{"formula": "monoclinic ordered Sc₀.₅Al₀.₅N(100) slab", "sg": "No. 12", "case": "6.6 Å film", "xc": "PBE", "specific surface energy [J/m^2]": 1.03}
{"formula": "orthorhombic PtSi(010) slab", "case": "7.2 Å film", "xc": "PBE", "remark": "doubtful: it includes the strain energy of another functional's geometry", "specific surface energy [J/m^2]": 1.48}
{"formula": "chalcopyrite CuInS2", "sg": "I-42d", "case": "(110) surface, 3.9 Å film", "xc": "CHGNet 0.3.0 (machine-learned potential)", "specific surface energy [J/m^2]": 0.20}
{"formula": "cubic Cu₂O(111) slab", "sg": "No. 224", "case": "9.8 Å film", "xc": "PBE+D3", "remark": "doubtful: it includes the strain energy of another functional's geometry", "specific surface energy [J/m^2]": 1.09}
{"formula": "monoclinic Cd₂ZnS₃(100) slab", "sg": "No. 5", "case": "12.0 Å film", "xc": "Stillinger-Weber (force field)", "specific surface energy [J/m^2]": 1.01}
{"formula": "Mg2Ge3O8", "sg": "C2/m", "case": "(100) surface, 14.6 Å film", "xc": "PBEsol", "specific surface energy [J/m^2]": 0.85}
{"formula": "trigonal Zr₂NbN₃(101̄0) slab", "sg": "No. 164", "case": "11.0 Å film", "xc": "PBEsol", "specific surface energy [J/m^2]": 2.67}
{"formula": "fcc Al(110) slab", "case": "5.7 Å film", "xc": "PBEsol", "specific surface energy [J/m^2]": 1.09, "experimental value": "Al (Fm-3m): mean surface energy = 1.08 J/m² (polycrystal)"}
{"formula": "orthorhombic MnCoP(010) slab", "sg": "No. 62", "case": "3.4 Å film", "xc": "PBE", "specific surface energy [J/m^2]": 2.06}
{"formula": "fct FePt(110) slab", "case": "11.4 Å film", "xc": "PBE", "remark": "doubtful: it includes the strain energy of another functional's geometry", "specific surface energy [J/m^2]": 2.14}
{"formula": "rhombohedral LiAg(101̄0) slab", "sg": "No. 166", "case": "4.2 Å film", "xc": "PBE", "specific surface energy [J/m^2]": 0.72}
{"formula": "wurtzite BeSe", "sg": "P63mc", "case": "(11-20) surface, 7.3 Å film", "xc": "PBE", "specific surface energy [J/m^2]": 0.43}
{"formula": "tetragonal SrAl₄(100) slab", "sg": "No. 139", "case": "11.0 Å film", "xc": "LDA", "remark": "doubtful: it includes the strain energy of another functional's geometry", "specific surface energy [J/m^2]": 0.96}
{"formula": "scheelite-type PbMoO₄(001) slab", "case": "12.0 Å film", "xc": "PBE", "remark": "doubtful: it includes the strain energy of another functional's geometry", "specific surface energy [J/m^2]": 0.29}
{"formula": "C40 NbSi₂(0001) slab", "sg": "No. 181", "case": "8.8 Å film", "xc": "PBE", "specific surface energy [J/m^2]": 2.25}
{"formula": "tetragonal HfSiO₄(110) slab", "sg": "No. 141", "case": "9.3 Å film", "xc": "PET-OMat-S (machine-learned potential)", "specific surface energy [J/m^2]": 1.22}
{"formula": "HfZrO4", "sg": "I41/a", "case": "(110) surface, 3.6 Å film", "xc": "PBEsol", "specific surface energy [J/m^2]": 1.00}
{"formula": "Li2SbNbO6", "sg": "R-3", "case": "(11-20) surface, 7.7 Å film", "xc": "PBEsol", "specific surface energy [J/m^2]": 1.33}
{"formula": "GaBN2", "sg": "P3m1", "case": "(11-20) surface, 4.3 Å film", "xc": "LDA", "remark": "doubtful: it includes the strain energy of another functional's geometry", "specific surface energy [J/m^2]": 1.30}
{"formula": "delta-Al₃Ni₂(101̄0) slab", "case": "3.5 Å film", "xc": "PBE", "specific surface energy [J/m^2]": 2.11}
{"formula": "rock-salt TiN(001) slab", "sg": "No. 225", "case": "4.2 Å film", "xc": "PBEsol", "specific surface energy [J/m^2]": 1.60}
{"formula": "hexagonal Li₂Pt(112̄0) slab", "sg": "No. 191", "case": "10.4 Å film", "xc": "PBE", "remark": "doubtful: it includes the strain energy of another functional's geometry", "specific surface energy [J/m^2]": 0.89}
{"formula": "Cu2As", "sg": "P4/nmm", "case": "(100) surface, 9.4 Å film", "xc": "r2SCAN", "specific surface energy [J/m^2]": 0.87}
{"formula": "orthorhombic Hf₂NbN₃(001) slab", "sg": "No. 71", "case": "14.2 Å film", "xc": "SevenNet-0 (machine-learned potential)", "specific surface energy [J/m^2]": 2.31}